Calculated properties

orthorhombic Sn2PbSi5 [#35] / SevenNet-0 (machine-learned potential) (remark: doubtful: it relaxed to a cell whose proportions differ from the given one's by over 8%) / bulk modulus B 58 GPa